At the PBEsol level, orthorhombic Ca4SnSiO8 (Cmmm, orthorhombic) shows a frequency of the lowest Γ-point optical mode (negative values denote imaginary frequencies) of -146.3 1/cm, a relative permittivity ε_r (electronic contribution, averaged over directions) of 3.874 and a directionally averaged long-wavelength refractive index of 1.968.